Computed values

compound  case  method  remark  isotropic HFCC of ⁶⁷Zn [MHz]  smallest-magnitude principal value of the ⁶⁷Zn hyperfine tensor [MHz]  intermediate-magnitude principal value of the ⁶⁷Zn hyperfine tensor [MHz]  principal value of A(⁶⁷Zn) with the largest magnitude [MHz]
amorphous-phase InGaZnO4  Zn atom (neighbours O at 1.95, 1.99, 1.99 and 2.22 Å; nearest metal Ga at 3.03 Å; 2.03 Å from the defect) at an O vacancy (charge +1; the missing O was bonded to 1 In, 1 Ga and 2 Zn; nearest metals Ga at 1.9 Å, Zn at 2.0 Å, In at 2.5 Å, Zn at 2.6 Å and Zn at 3.3 Å)  LAK on r2SCAN geometries  not checked against measurements; a learned potential made the glass; it may ionize in a larger cell; the isotropic part lacks core polarization; this form is never the stable one in HSE06  60.1  55.6  56.3  68.4
non-crystalline Ga-Zn oxide of metal composition Ga:Zn = 1:5  Zn atom (neighbours O at 1.83, 1.93 and 2.02 Å; nearest metal Zn at 2.80 Å; 3.68 Å from the defect) at an O vacancy holding one H (charge 0; as H on metal; the missing O was bonded to 4 Zn; nearest metals Zn at 1.7 Å, Zn at 2.1 Å, Zn at 2.2 Å, Zn at 2.7 Å and Ga at 3.2 Å)  HSE06 on r2SCAN geometries  not checked against measurements; a learned potential made the glass; it may ionize in a larger cell; the isotropic part lacks core polarization; this form is never the stable one in HSE06  27.2  26.7  26.7  28.3
amorphous multicomponent oxide with In, Ga and Zn cations in a mole ratio of 1:3:6  Zn atom (neighbours O at 1.94, 1.97, 1.97 and 2.15 Å; nearest metal Ga at 2.73 Å; 2.83 Å from the defect) at an O vacancy (charge +1; the missing O was bonded to 1 In, 1 Ga and 2 Zn; nearest metals Zn at 1.8 Å, Zn at 1.9 Å, Ga at 2.3 Å, In at 2.5 Å and Zn at 2.8 Å)  HSE06 on r2SCAN geometries  not checked against measurements; a learned potential made the glass; the isotropic part lacks core polarization; this form is never the stable one in HSE06  -2.6  -0.1  -3.5  -4.3
non-crystalline Ga-Zn oxide of metal composition Ga:Zn = 1:2  Zn atom (neighbours O at 1.93, 1.95, 2.01 and 2.10 Å; nearest metal Zn at 2.76 Å; 5.08 Å from the defect) at an O vacancy (charge +1; the missing O was bonded to 1 Ga and 3 Zn; nearest metals Ga at 1.9 Å, Zn at 2.2 Å, Zn at 2.3 Å, Zn at 2.5 Å and Zn at 3.5 Å)  DFT (r2SCAN)  not checked against measurements; a learned potential made the glass; it may ionize in a larger cell; the isotropic part lacks core polarization; this form is never the stable one in HSE06  26.2  25.1  25.6  27.9
amorphous multicomponent oxide with In, Ga and Zn cations in a mole ratio of 1:1:2  Zn atom (neighbours O at 1.92, 1.94 and 1.96 Å; nearest metal Zn at 2.75 Å; 1.72 Å from the defect) at an O vacancy (charge +1; the missing O was bonded to 2 In and 2 Zn; nearest metals Zn at 1.7 Å, In at 2.3 Å, In at 2.8 Å, Zn at 3.1 Å and Ga at 3.1 Å)  DFT (r2SCAN)  not checked against measurements; a learned potential made the glass; it may ionize in a larger cell; the isotropic part lacks core polarization; this form is never the stable one in HSE06  182  173  175  198